With HSE06 on r2SCAN geometries, we obtain for an In atom (bonded to 5 O; to 4 O without the defect; 3.06 Å from the defect) at interstitial H (charge +1; as a hydroxyl; nearest metals Zn at 2.6 Å, Zn at 2.6 Å and In at 3.1 Å) in InGaZnO4 in a low-density amorphous state at 4.75 g/cm³ (remark: such values missed their lab check, which had only other elements; a learned potential made the glass) a quadrupole coupling C_Q of ¹¹⁵In of -339 MHz.
Calculations on an In atom (bonded to 6 O at 2.05 to 2.27 Å) in amorphous In-Ga-Zn-O (In:Ga:Zn = 3:2:1) (defect-free, quenched sample 1) with HSE06 on r2SCAN geometries (remark: such values missed their lab check, which had only other elements; a learned potential made the glass) yield a quadrupole coupling C_Q of ¹¹⁵In of 214 MHz.
With HSE06 on r2SCAN geometries, we obtain for an In atom (bonded to 6 O; 3.26 Å from the defect) at interstitial H (charge -1; as H on metal; nearest metals In at 1.8 Å, In at 2.0 Å, In at 2.8 Å, In at 3.2 Å and In at 3.3 Å) in In2O3 (amorphous) (remark: such values missed their lab check, which had only other elements; a learned potential made the glass; usually not the lowest form at this charge) a quadrupole coupling C_Q of ¹¹⁵In of 212 MHz.
Calculations on an In atom (bonded to 5 O and 1 H; to 6 O without the defect; 2.13 Å from the defect) at an O vacancy holding one H (charge +1; as H on metal; the missing O was bonded to 3 In; nearest metals In at 2.1 Å, In at 2.3 Å, In at 2.6 Å, In at 2.9 Å and In at 3.3 Å) in amorphous In-Ga-Zn oxide (In:Ga:Zn = 5:1:6) with LAK on r2SCAN geometries (remark: such values missed their lab check, which had only other elements; a learned potential made the glass; the sign means little, as η is near 1) yield a quadrupole coupling C_Q of ¹¹⁵In of 288 MHz.
Calculations on an In atom (bonded to 5 O; 3.77 Å from the defect) at an O vacancy holding one H (charge +1; as H on metal; the missing O was bonded to 3 In and 1 Zn; nearest metals Zn at 2.0 Å, In at 2.2 Å, In at 2.5 Å, In at 2.5 Å and In at 3.6 Å) in amorphous In-Ga-Zn-O (In:Ga:Zn = 3:1:2) with LAK on r2SCAN geometries (remark: such values missed their lab check, which had only other elements; a learned potential made the glass) yield a quadrupole coupling C_Q of ¹¹⁵In of 320 MHz.
With LAK on r2SCAN geometries, we obtain for an In atom (bonded to 5 O and 1 H; to 6 O without the defect; 2.06 Å from the defect) at an O vacancy holding two H (charge 0; as two H on metals; the missing O was bonded to 2 In and 1 Zn; nearest metals In at 2.1 Å, In at 2.1 Å, Zn at 2.2 Å, In at 3.2 Å and Zn at 3.2 Å) in amorphous In-Ga-Zn-O (In:Ga:Zn = 5:1:3) (remark: such values missed their lab check, which had only other elements; a learned potential made the glass) a quadrupole coupling C_Q of ¹¹⁵In of -159 MHz.
Calculations on an In atom (bonded to 5 O; 3.39 Å from the defect) at an O vacancy holding one H (charge -1; as H on metal; the missing O was bonded to 1 In and 2 Ga; nearest metals Ga at 1.4 Å, In at 1.9 Å, Ga at 2.1 Å, In at 3.4 Å and Ga at 3.5 Å) in amorphous In-Ga-Zn oxide (In:Ga:Zn = 1:4:1) with r2SCAN meta-GGA (remark: such values missed their lab check, which had only other elements; a learned potential made the glass; metals trap two of the electrons, and in HSE06 such forms are almost never as stable as charge +1) yield a quadrupole coupling C_Q of ¹¹⁵In of -212 MHz and a field-gradient asymmetry η of 0.46.
Calculations on an In atom (bonded to 6 O; 3.92 Å from the defect) at interstitial H (charge -1; as H on metal; nearest metals In at 1.8 Å, In at 2.7 Å, In at 2.7 Å, In at 3.1 Å and In at 3.1 Å) in amorphous In-Ga-Zn-O (In:Ga:Zn = 10:1:1) with r2SCAN meta-GGA (remark: such values missed their lab check, which had only other elements; a learned potential made the glass; usually not the lowest form at this charge) yield a quadrupole coupling C_Q of ¹¹⁵In of -224 MHz and a field-gradient asymmetry η of 0.58.
Calculations on an In atom (bonded to 6 O; 3.51 Å from the defect) at an O vacancy holding one H (charge +1; as H on metal; the missing O was bonded to 1 In, 1 Ga and 2 Zn; nearest metals Zn at 1.8 Å, Zn at 2.1 Å, In at 2.5 Å, Ga at 2.9 Å and Zn at 3.4 Å) in amorphous In-Ga-Zn-O (In:Ga:Zn = 4:2:3) with HSE06 on r2SCAN geometries (remark: such values missed their lab check, which had only other elements; a learned potential made the glass) yield a quadrupole coupling C_Q of ¹¹⁵In of 181 MHz.
Calculations on an In atom (bonded to 6 O; 3.63 Å from the defect) at an O vacancy holding one H (charge -1; as H on metal; the missing O was bonded to 3 In and 1 Ga; nearest metals In at 1.7 Å, Ga at 2.2 Å, In at 2.2 Å, Ga at 2.5 Å and Ga at 3.5 Å) in amorphous InGaO_x (In/Ga = 2/1) with LAK on r2SCAN geometries (remark: such values missed their lab check, which had only other elements; a learned potential made the glass; metals trap two of the electrons, and in HSE06 such forms are almost never as stable as charge +1; the sign means little, as η is near 1) yield a quadrupole coupling C_Q of ¹¹⁵In of -75 MHz.
With LAK on r2SCAN geometries, we obtain for an In atom (bonded to 5 O at 2.08 to 2.21 Å) in amorphous InZnO_x (In/Zn = 2/1) (defect-free, quenched sample 1) (remark: such values missed their lab check, which had only other elements; a learned potential made the glass) a quadrupole coupling C_Q of ¹¹⁵In of 272 MHz.
With r2SCAN meta-GGA, we obtain for an In atom (bonded to 4 O; to 6 O without the defect; 3.20 Å from the defect) at an O vacancy holding two H (charge +2; as one H on metal and a hydroxyl; the missing O was bonded to 4 In; nearest metals In at 2.1 Å, In at 2.2 Å, In at 2.3 Å, In at 2.7 Å and In at 3.6 Å) in amorphous In-Ga-Zn-O (In:Ga:Zn = 4:1:1) (remark: such values missed their lab check, which had only other elements; a learned potential made the glass; includes a lasting rearrangement of the glass) a quadrupole coupling C_Q of ¹¹⁵In of -325 MHz and a field-gradient asymmetry η of 0.86.
With r2SCAN with semicore states, we obtain for an In atom (bonded to 6 O at 2.05 to 2.55 Å) in amorphous In-Ga-Zn-O (In:Ga:Zn = 2:2:1) (defect-free, quenched sample 3) (remark: such values missed their lab check, which had only other elements; a learned potential made the glass) a quadrupole coupling C_Q of ¹¹⁵In of -284 MHz.
Calculations on an In atom (bonded to 5 O; 3.60 Å from the defect) at an O vacancy holding two H (charge +2; as one H on metal and a hydroxyl; the missing O was bonded to 4 In; nearest metals In at 2.0 Å, In at 2.3 Å, In at 2.4 Å, In at 2.7 Å and In at 3.6 Å) in amorphous In-Ga-Zn-O (In:Ga:Zn = 2:1:1) with r2SCAN meta-GGA (remark: such values missed their lab check, which had only other elements; a learned potential made the glass) yield a quadrupole coupling C_Q of ¹¹⁵In of 177 MHz and a field-gradient asymmetry η of 0.63.
With r2SCAN meta-GGA, we obtain for an In atom (bonded to 6 O at 2.07 to 2.39 Å) in amorphous InGaO_x (In/Ga = 3/1) (defect-free, quenched sample 1) (remark: such values missed their lab check, which had only other elements; a learned potential made the glass) a quadrupole coupling C_Q of ¹¹⁵In of -255 MHz and a field-gradient asymmetry η of 0.65.
Calculations on an In atom (bonded to 5 O at 2.09 to 2.19 Å) in amorphous InZnO_x (In/Zn = 1/1) (defect-free, quenched sample 3) with HSE06 on r2SCAN geometries (remark: such values missed their lab check, which had only other elements; a learned potential made the glass; the sign means little, as η is near 1) yield a quadrupole coupling C_Q of ¹¹⁵In of 153 MHz.
Calculations on an In atom (bonded to 6 O at 2.14 to 2.50 Å) in amorphous In-Ga-Zn-O (In:Ga:Zn = 3:1:1) (defect-free, quenched sample 1) with r2SCAN with semicore states (remark: such values missed their lab check, which had only other elements; a learned potential made the glass; the sign means little, as η is near 1) yield a quadrupole coupling C_Q of ¹¹⁵In of 232 MHz.
With HSE06 on r2SCAN geometries, we obtain for an In atom (with a share of the trapped electrons; neighbours O at 2.32, 2.38 and 2.38 Å; nearest metal In at 3.21 Å; 2.25 Å from the defect) at an O vacancy holding one H (charge -1; as H on metal; the missing O was bonded to 2 In and 1 Ga; nearest metals Ga at 1.8 Å, In at 2.2 Å, In at 2.2 Å, Ga at 3.4 Å and In at 3.5 Å) in amorphous In-Ga-Zn-O (In:Ga:Zn = 2:3:1) (remark: such values missed their lab check, which had only other elements; a learned potential made the glass; it may ionize in a larger cell; metals trap two of the electrons, and in HSE06 such forms are almost never as stable as charge +1; includes a lasting rearrangement of the glass) a quadrupole coupling C_Q of ¹¹⁵In of -226 MHz and a field-gradient asymmetry η of 0.29.
Calculations on an In atom (bonded to 6 O; 2.71 Å from the defect) at interstitial H (charge +1; as a hydroxyl; nearest metals Zn at 2.2 Å, Zn at 2.5 Å, Zn at 2.5 Å, In at 2.7 Å and Zn at 3.1 Å) in amorphous In-Ga-Zn oxide (In:Ga:Zn = 1:1:2) with LAK on r2SCAN geometries (remark: such values missed their lab check, which had only other elements; a learned potential made the glass) yield a quadrupole coupling C_Q of ¹¹⁵In of -305 MHz.
Calculations on an In atom (bonded to 5 O at 2.06 to 2.15 Å) in amorphous In-Ga-Zn oxide (In:Ga:Zn = 1:1:4) (defect-free, quenched sample 4) with LAK on r2SCAN geometries (remark: such values missed their lab check, which had only other elements; a learned potential made the glass) yield a quadrupole coupling C_Q of ¹¹⁵In of 199 MHz.
With r2SCAN meta-GGA, we obtain for an In atom (bonded to 6 O at 2.12 to 2.26 Å) in amorphous InGaO_x (In/Ga = 1/5) (defect-free, quenched sample 2) (remark: such values missed their lab check, which had only other elements; a learned potential made the glass; the sign means little, as η is near 1) a quadrupole coupling C_Q of ¹¹⁵In of 98 MHz and a field-gradient asymmetry η of 0.96.
With HSE06 on r2SCAN geometries, we obtain for an In atom (bonded to 6 O; 3.41 Å from the defect) at interstitial H (charge +1; as a hydroxyl; nearest metals Ga at 2.5 Å, Ga at 2.7 Å, In at 2.7 Å, In at 2.7 Å and Ga at 2.8 Å) in amorphous In-Ga oxide (In:Ga = 1:1) (remark: such values missed their lab check, which had only other elements; a learned potential made the glass) a quadrupole coupling C_Q of ¹¹⁵In of 76 MHz.